Simulation summary

formula & method & remark & 0 K thermochemical limit for the reaction [eV] \\
\hline
the gas-phase dissociative electron attachment e⁻ + FeBr2(CO) → FeBr(CO) + Br⁻ & CCSD(T)//ωB97X-D3(BJ) & not checked against measurements & -0.26 \\